DFT results

According to r2SCAN, C3 O1 Ti4 (space group R3̄m, rhombohedral) has an E_ads(H) − E_ads(N) (r2SCAN) of 0.516 eV.